Calculated properties

Calculations on hexagonal close-packed elemental lithium (+3.6% shear strain between [11-20] and [1-100]) with PBE yield a density of states N(E) averaged over approximately EF ± 0.2 eV of 0.488 states/eV per atom, a ⟨vF⟩ of 7.619 10⁵ m/s, an E_strained − E_unstrained of 0.683 meV per atom and a shear stress component of 0.276 GPa.